Task: estimate the r²SCAN result for monoclinic NiHfScSi2 in C2/m.
Answer: total DOS at the Fermi energy calculated with SOC 0.40 per eV per atom and cohesive energy including spin-orbit coupling 5.68 eV atom⁻¹

Task: estimate the r²SCAN result for tetragonal PdIrYGe2 in I-4m2.
Answer: total DOS at the Fermi energy calculated with SOC 0.54 per eV per atom

Task: estimate the r²SCAN result for ScPtIn4 in Cmcm.
Answer: total DOS at the Fermi energy calculated with SOC 0.26 per eV per atom

Q: What does r²SCAN give for Ba2Au3ZnGa4 in P-4m2?
A: The total DOS at the Fermi energy calculated with SOC is 0.53 per eV per atom.

Q: What does r²SCAN give for MnPt5P in P4/mmm?
A: The total DOS at the Fermi energy calculated with SOC is 0.43 per eV per atom and the cohesive energy including spin-orbit coupling is 5.13 eV atom⁻¹.

Q: What does r2SCAN+rVV10 give for monoclinic In3Tl2Br8 in C2/m?
A: The total DOS at the Fermi energy calculated with SOC is 0.21 per eV per atom.

Task: estimate the r²SCAN result for tetragonal Au8Pt4Y in I4/mmm.
Answer: total DOS at the Fermi energy calculated with SOC 0.40 per eV per atom

Task: estimate the r²SCAN result for hexagonal InAuPd6 in P-6m2.
Answer: total DOS at the Fermi energy calculated with SOC 1.05 per eV per atom

Task: estimate the r²SCAN result for Sc5Cu2Sb in I4/mcm.
Answer: total DOS at the Fermi energy calculated with SOC 1.03 per eV per atom

Task: estimate the r²SCAN result for cubic AlMn4Ta in F-43m.
Answer: total DOS at the Fermi energy calculated with SOC 0.75 per eV per atom and cohesive energy including spin-orbit coupling 4.09 eV atom⁻¹

Task: estimate the r²SCAN result for tetragonal AuCu15Rh4 in P4/mmm.
Answer: total DOS at the Fermi energy calculated with SOC 0.64 per eV per atom

Task: estimate the r²SCAN result for tetragonal ordered Hf1.5Ti0.5Zn in P4mm.
Answer: total DOS at the Fermi energy calculated with SOC 0.75 per eV per atom and cohesive energy including spin-orbit coupling 4.46 eV atom⁻¹